When Ir2AuSi2 (space group I4/mmm) is calculated with HISS, the D(E) averaged from about 0.4 eV below to about 0.4 eV above EF is 0.135 states/eV per atom.
When a neutral Au interstitial in AuCu2GaTe4 (space group I-42m) (32-atom cell) is calculated with DFT-PBEsol, the D(E) averaged from about 0.4 eV below to about 0.4 eV above EF is 0.454 states/eV per atom.
When Br on the Se site (site 3 of 5) in NbW3Se5Te3 (space group P3m1) (substitution level 1/15) is calculated with rVV10, the D(E) averaged from about 0.4 eV below to about 0.4 eV above EF is 0.448 states/eV per atom.
When Sc on the Ge site in Y5Ge3 (space group P6_3/mcm) (doped with 16.7% scandium) is calculated with DFT-PBEsol, the D(E) averaged from about 0.4 eV below to about 0.4 eV above EF is 0.899 states/eV per atom.
When Zr on the Ta site in TaAl2 (space group Pnma) (substitution level 1/8) is calculated with SG4, the D(E) averaged from about 0.4 eV below to about 0.4 eV above EF is 0.390 states/eV per atom.
We ran WC on a neutral V-on-Al antisite (site 2 of 2) in V12Al3Ge (space group Pmmm) (32-atom cell) and found that its D(E) averaged from about 0.4 eV below to about 0.4 eV above EF is 1.290 states/eV per atom.
We ran DFT-r2SCAN on ZrV3Mo2Ge4 (space group Amm2) and found that its D(E) averaged from about 0.4 eV below to about 0.4 eV above EF is 0.751 states/eV per atom, its Hill shear modulus is 90.68 GPa, its isotropic Young's modulus in the Voigt–Reuss–Hill (VRH) scheme is 232.7 GPa, its energy relative to the composition-weighted average of V2MoGe2 and Zr2MoGe2 in their P4/mbm forms is 50.49 meV per atom, its isotropic Poisson ratio (VRH) is 0.283 and its polycrystalline longitudinal sound velocity is 6.165 km/s.
When Ta3Nb2W5 (space group P2/m) is calculated with DFT-HSE06, the D(E) averaged from about 0.4 eV below to about 0.4 eV above EF is 0.682 states/eV per atom.
When Zn on the Cu site in RuNi2Cu (space group Cm) (substitution level 1/9) is calculated with GAM, the D(E) averaged from about 0.4 eV below to about 0.4 eV above EF is 1.277 states/eV per atom, the spin polarisation in the vicinity of the Fermi level is -33.08 % and the largest local magnetic moment (spin contribution) is 0.735 μ_B.
We ran DFT-PBEsol on CrNi3 (space group P4/mmm) and found that its D(E) averaged from about 0.4 eV below to about 0.4 eV above EF is 1.458 states/eV per atom.
When Sb substituting for Ge in WGe2 (space group I4/mmm) (1 in 18) is calculated with DFT-HSE06, the D(E) averaged from about 0.4 eV below to about 0.4 eV above EF is 0.171 states/eV per atom.
When Bi substituting for Ge (site 2 of 2) in La5Ge2Te (space group Fmmm) (1 in 8) is calculated with DFT-PBEsol, the D(E) averaged from about 0.4 eV below to about 0.4 eV above EF is 1.164 states/eV per atom.
When BaInAuGe2 (space group I4mm) is calculated with HSE12s, the D(E) averaged from about 0.4 eV below to about 0.4 eV above EF is 0.317 states/eV per atom.
We ran HISS on N on the O site in AgCu2O4 (space group C2/c) (substitution level 1/16) and found that its D(E) averaged from about 0.4 eV below to about 0.4 eV above EF is 0.173 states/eV per atom.
When a neutral vacancy on the Hf sublattice in Hf4NiAl (space group P4/mcc) (24-atom supercell) is calculated with DFT-r2SCAN, the D(E) averaged from about 0.4 eV below to about 0.4 eV above EF is 0.975 states/eV per atom.
When Pb substituting for Sn in Nb6FeSn2 (space group P31m) (1 in 6) is calculated with SOGGA11, the D(E) averaged from about 0.4 eV below to about 0.4 eV above EF is 0.816 states/eV per atom.
We ran rVV10 on SnPtS3Te (space group Cm) and found that its D(E) averaged from about 0.4 eV below to about 0.4 eV above EF is 0.233 states/eV per atom.
When a neutral vacancy on the Si sublattice (site 3 of 3) in NbWSi3C5 (space group P3m1) (40-atom supercell) is calculated with BEEF-vdW, the D(E) averaged from about 0.4 eV below to about 0.4 eV above EF is 0.333 states/eV per atom.
We ran vdW-DF-C09 on Si on the C site (site 2 of 2) in TiMoC2 (space group R3m) (doped with 7.14% silicon) and found that its D(E) averaged from about 0.4 eV below to about 0.4 eV above EF is 0.147 states/eV per atom.
When Al on the Co site in C15 TaCo2 (substitution level 1/16) is calculated with DFT-PBEsol, the D(E) averaged from about 0.4 eV below to about 0.4 eV above EF is 1.331 states/eV per atom, the net μ_spin per cell is 0.000 μ_B and the largest local magnetic moment (spin contribution) is 0.000 μ_B.
We ran optB88-vdW on a neutral vacancy on the Cu sublattice in MgSc4PtCu2 (space group R-3m) (32-atom supercell) and found that its D(E) averaged from about 0.4 eV below to about 0.4 eV above EF is 0.863 states/eV per atom.
When the neutral Hf self-interstitial in Hf5In3 (space group P6_3/mcm) (32-atom supercell) is calculated with vdW-DF-C09, the D(E) averaged from about 0.4 eV below to about 0.4 eV above EF is 0.909 states/eV per atom.
When the neutral H interstitial in Sr3PdGa3 (space group P-1) (28-atom supercell) is calculated with GAM, the D(E) averaged from about 0.4 eV below to about 0.4 eV above EF is 0.701 states/eV per atom.
When rutile-type RuO2 is calculated with r²SCAN+D3(BJ)-ATM, the D(E) averaged from about 0.4 eV below to about 0.4 eV above EF is 0.617 states/eV per atom.
We ran DFT-PBEsol on Y4CoIrPd (space group P2/m) and found that its D(E) averaged from about 0.4 eV below to about 0.4 eV above EF is 0.581 states/eV per atom and its energy relative to the composition-weighted average of Y4Ir2Pd and Y4Co2Pd in their R-3m forms is 3.343 meV per atom.
We ran r²SCAN+rVV10 on Si on the Ge site in Co4Ga3Ge (space group R3) (substitution level 1/4) and found that its D(E) averaged from about 0.4 eV below to about 0.4 eV above EF is 0.571 states/eV per atom, its spin polarisation in the vicinity of the Fermi level is -48.72 %, its net μ_spin per cell is 13.02 μ_B and its largest local magnetic moment (spin contribution) is 1.175 μ_B.
When Ti3Rh2NiGaAl2 (space group Amm2) is calculated with DFT (LDA) (remark: doubtful: the average over energy may be far from the value at the Fermi level itself, and can even change the other way), the D(E) averaged from about 0.4 eV below to about 0.4 eV above EF is 0.579 states/eV per atom.
We ran N12 on Al on the Pt site (site 1 of 5) in NbPt12Zn3 (space group P4/mmm) (substitution level 1/24) and found that its D(E) averaged from about 0.4 eV below to about 0.4 eV above EF is 0.673 states/eV per atom.
When BaLaTi2O6 (space group P4/mmm) is calculated with DFT-r2SCAN, the D(E) averaged from about 0.4 eV below to about 0.4 eV above EF is 0.272 states/eV per atom.
When Zr on the Y site (14-fold site) in Y6NiIn2 (space group P-62m) (substitution level 1/18) is calculated with DFT-PBEsol, the D(E) averaged from about 0.4 eV below to about 0.4 eV above EF is 1.270 states/eV per atom.
We ran DFT (LDA) on Pb on the Ti site in Ti2AlN MAX phase (doped with 25% lead) (remark: doubtful: the average over energy may be far from the value at the Fermi level itself, and can even change the other way) and found that its D(E) averaged from about 0.4 eV below to about 0.4 eV above EF is 0.462 states/eV per atom.
We ran DFT (LDA) on a neutral vacancy on the Mo sublattice in VMoMn4 (space group F-43m) (24-atom supercell) and found that its D(E) averaged from about 0.4 eV below to about 0.4 eV above EF is 1.392 states/eV per atom.